According to MACE-MPA-0+D3(BJ) (machine-learned potential), WMoSSe3 (P2/m) has a volume of 19.9 Å³ per atom.
According to N12, Ag8Pd (I4/mmm, No. 139) has a volume of 16.8 Å³ per atom.